First-principles data

Crystal, Space group, System, Method, Remark, Result
Ta5Nb3C8, R3m, -, PET-OMAD-S (machine-learned potential), without LO-TO splitting, maximum zone-center phonon frequency (no LO-TO splitting) 691 1/cm
ordered SnS1.25Se0.75, "Cm, monoclinic", -3% equibiaxial strain in (001), DFT (LDA), doubtful: the gap is so narrow that the bands may be inverted, electron effective mass m* 0.35 m_e